Compound & Case & Method & Remark & Result \\
\hline
non-crystalline SiN$_{1.333}$ & vacant N site, averaged over sites, E$_{F}$ = E$_{VBM}$, relative to N$_{2}$ molecules & r²SCAN & the same calculation in HSE06 failed its lab check in oxides; a learned potential made the glass; a lower structure may be missing & ΔE$_{f}$ (charge state +2) 1.87 eV; ΔE$_{f}$ (charge state +1) 1.50 eV; ΔE$_{f}$ (charge state 0) 3.19 eV; ΔE$_{f}$ (charge state -1) 5.19 eV \\
non-crystalline Si$_{2}$N$_{2}$O & F incorporated on the N site, site average at E$_{F}$ = E$_{v}$, μ values from the F$_{2}$ and N$_{2}$ molecules & HSE & this method failed its lab check in oxides; a learned potential made the glass; a lower structure may be missing & ΔE$_{f}$ (charge state +2) -3.95 eV; ΔE$_{f}$ (charge state +1) -1.91 eV \\